Calculated properties

r2SCAN+U predicts that V4O5F7 in P1 has an electron density of states mass of 4.0 m_e, an effective density of conduction states at 300 K of 2e+20 per cm³, a distance to the next conduction band of its spin of 0.36 eV, a hole mass of 22 m_e, a hole density of states mass of 18 m_e and an effective density of valence states at 300 K of 1.9e+21 per cm³.